First-principles data

Within DFT-r2SCAN, monoclinic ordered Ga0.5Al0.5PO4 (space group #5) is found to have a single-crystal elastic constant C44 of 47.8 GPa, a single-crystal elastic constant C55 of 46.6 GPa, a single-crystal elastic constant C66 of 20.9 GPa, a single-crystal elastic constant C15 of 0.2 GPa, a single-crystal elastic constant C25 of 1.3 GPa and a single-crystal elastic constant C35 of -1.1 GPa. Within r²SCAN + SOC, conduction-band electrons in tetragonal O3SZn4 (space group #121) is found to have a Seebeck coefficient (1e+18 cm⁻³ doping, 300 K) of -278 uV/K, a Seebeck coefficient (1e+19 cm⁻³ doping, 300 K) of -111 uV/K and a Seebeck coefficient (1e+20 cm⁻³ doping, 300 K) of -30 uV/K.